* Ba6Sc3AlO12 (space group Amm2): DFT-PBEsol alloy formation enthalpy from the I4/mmm parent compounds Ba₃Al₂O₆ and Ba₃Sc₂O₆ -1.143 meV per atom